Computed values

With AM05, we obtain for a neutral tellurium vacancy defect (Vac_Te) in TaSTe in I-4m2 (24-atom cell) (remark: doubtful) a density of states within about 0.4 eV of the Fermi energy of 0.500 states/eV per atom.
Calculations on a neutral germanium vacancy defect (Vac_Ge) (next to 4 Si) in Sn2GeSi in P3m1 (32-atom cell) with TPSS yield a density of states within about 0.4 eV of the Fermi energy of 0.216 states/eV per atom.
Calculations on Ga3N2P in P3m1 with LAK yield a density of states within about 0.4 eV of the Fermi energy of 0.034 states/eV per atom.
With LDA, we obtain for Mo4S3Te5 in Pm a density of states within about 0.4 eV of the Fermi energy of 0.383 states/eV per atom.